DFT results

- tetragonal Au2CdF8 in I4/m, No. 87: DFT-r2SCAN r2SCAN-calculated ε_inf 3.03
- tetragonal Li3PdZn2 in P4/mmm, No. 123, no spin: DFT-r2SCAN V/N 15.9 A^3/atom
- hexagonal AlGaGd in P6_3/mmc, No. 194: DFT-r2SCAN V/N 21.7 A^3/atom
- triclinic NaO6RbV2 in P-1, No. 2: DFT-r2SCAN crystallographic density Dx 3.14 g/cm³, energy relative to competing phases 22 meV/atom, cohesive energy per atom 5.32 eV atom⁻¹
- monoclinic HgK2Se2 in C2/m, No. 12: r2SCAN+rVV10 formation energy from the elements -0.98 eV atom⁻¹
- tetragonal O6PtRa2U in I4/m, No. 87: r2SCAN+rVV10 crystallographic density Dx 9.91 g/cm³, energy relative to competing phases 39 meV/atom, cohesive energy per atom 6.00 eV atom⁻¹
- tetragonal Fe2O9W2 in I4/m, No. 87: r2SCAN+U net magnetic moment μ 0.00 μ_B/atom
- Cu2WO4 in Fmm2: DFT-r2SCAN crystallographic density Dx 6.75 g/cm³, energy relative to competing phases 31 meV/atom